According to r²SCAN, tetragonal FeCu₂ intermetallic (#139) has a number of electrons in occupied 3d states per Fe atom of 6.7, a band center ε_3d − EF of occupied Fe states of -2.86 eV, a number of electrons in occupied 3d states per Cu atom of 9.8 and a band center ε_3d − EF of occupied Cu states of -3.17 eV.